Simulation summary

formula & symmetry & method & mean atomic volume [Å^3/atom] \\
\hline
tetragonal Eu$_{5}$Ge$_{3}$ & I4/mcm & DFT-PBE & 29 \\